Within DFT-PBEsol, the (11-20) surface plane of Co₃Ag₂Cu₂ in R3m (3.9 Å thick film) is found to have a D(E) averaged from about 0.2 eV below to about 0.2 eV above EF of 0.742 states/eV per atom, a spin polarization near the Fermi level of -61.75 % and a largest local magnetic moment (spin contribution) of 1.917 μ_B.

The neutral C vacancy (Vac(C)) in NbV₂C₂ in R-3m (relative to the pure elements, supercell of 35 atoms) was studied in DFT-r2SCAN, where its defect formation energy equals 1.65 eV.

Within DFT-HSE06, MgTiZn in P4/nmm is found to have a calculated band gap of 0.00 eV.

A neutral Te vacancy (site 3 of 3) in Hf2Zr2S5Te3 in P1 (24-atom cell) was studied in r2SCAN+D3(BJ), where its D(E) averaged from about 0.4 eV below to about 0.4 eV above EF equals 0.271 states/eV per atom.

Within DFT-PBEsol, the neutral Mn vacancy (V(Mn)) (next to 4 Nb and 4 Ta) in TaNb₂Mn₃ in P4/mmm (relative to the pure elements, supercell of 24 atoms) is found to have a defect formation energy of 2.02 eV.

The (010) surface of CsAu2P in Cmcm (21.6 Å film) was studied in DFT-r2SCAN, where its ionisation energy equals 3.24 eV.

Within HSE06+D3(BJ), the neutral Sn vacancy (V(Sn)) (next to 2 S and 4 Se) in Sn₄S₃Se₃Te₂ in Pm (relative to the pure elements, supercell of 24 atoms) (remark: doubtful: it includes the strain energy of another functional's geometry) is found to have a defect formation energy of 3.81 eV.

Within DFT-PBEsol, TaW₂B₆ in R-3m is found to have a cell volume per atom of 8.8 Å3/atom.

Within DFT-r2SCAN, neutral antisite Mg on the Ca sublattice (Mg(Ca)) in CaMgCu in Pbcm (24 atoms/cell) is found to have a mean outward NN displacement Δr around the defect of -0.050 Å and a maximum host-atom displacement of 0.152 Å.

Mn at the Cr position (Mn(Cr)) in CrAl₅ in C2/c (substituted fraction x = 1/6) was studied in DFT (LDA) (remark: doubtful: it includes the strain energy of another functional's geometry), where its substitution energy E_sub equals 0.02 eV.

Within SCAN+rVV10, Na at the Rb position (Na(Rb)) (8-fold site) in Rb₃MgH₅ in I4/mcm (substituted fraction x = 1/12) is found to have a substitution energy E_sub of 0.42 eV.

Within DSH, a neutral interstitial O atom (Oᵢ) in Zn₃Se₂Te in P3m1 (48 atoms/cell) is found to have a calculated width of the largest electronic gap close to EF of 2.005 eV and a calculated E_gap (HOMO-LUMO) of 2.005 eV.

The (001) surface plane of RuBiO₄ in P2₁/c (3.7 Å thick film) was studied in DFT (LDA) (remark: doubtful), where its D(E) averaged from about 0.2 eV below to about 0.2 eV above EF equals 0.341 states/eV per atom.

Within DFT-r2SCAN, a neutral Al vacancy in Pt5Al in P-62m (36-atom cell) is found to have a D(E) averaged from about 0.4 eV below to about 0.4 eV above EF of 1.046 states/eV per atom.

Mg₅Pd₄Sn in P4/mmm was studied in SevenNet-l3i5 (machine-learned potential), where its cell volume per atom equals 17.7 Å3/atom.

Within revTPSS, HfZr₆In in P-6m2 (remark: doubtful: it includes the strain energy of another functional's geometry) is found to have a heat of formation of -0.11 eV per atom.